Calculated properties

According to r²SCAN+rVV10, a lone Ir ad-atom on Pt(111) (remark: this method missed its lab check on barriers; the program warned about an electronic state) has an exchange-mechanism migration barrier of the adatom at the surface of 1.168 eV.
According to r²SCAN+rVV10, a lone Ir ad-atom on Mg(0001) (remark: this method missed its lab check on barriers; the adatom is metastable, as it's lower once it enters or rearranges the surface) has an exchange-mechanism migration barrier of the adatom at the surface of 0.097 eV.
At the RPBE level, W adatom (single) on W(110), top layer W_3Ag in composition (remark: not checked against measurements; the added element's arrangement is assumed) shows an exchange-mechanism migration barrier of the adatom at the surface of 1.604 eV.
According to r²SCAN+rVV10, an isolated W adatom on Al(111) with 25% Zr in the top layer (remark: not checked against measurements; the adatom is only metastable, as it can enter the surface; the search for paths was incomplete; the adatom is metastable, as it's lower once it enters or rearranges the surface; a saddle lies slightly off the traced path; functionals disagree on its spin; the added element's arrangement is assumed) has an exchange-mechanism migration barrier of the adatom at the surface of 0.082 eV.
At the r²SCAN+rVV10 level, a single Zn adatom on two layers of pseudomorphic Zn on Cu(100) (remark: not checked against measurements; a lower route may have been missed; the adatom is metastable, as it's lower once it enters or rearranges the surface; it may sink or react before it hops; the adatom is partly embedded, or the surface buckles under it; the added element's arrangement is assumed) shows an exchange-mechanism migration barrier of the adatom at the surface of 0.218 eV.
At the RPBE level, an isolated Mo adatom on Ta(110) with 25% Mn in the top layer (remark: not checked against measurements; a lower route may have been missed; the clean slab's structure differs between functionals; the added element's arrangement is assumed) shows an exchange-mechanism migration barrier of the adatom at the surface of 0.686 eV.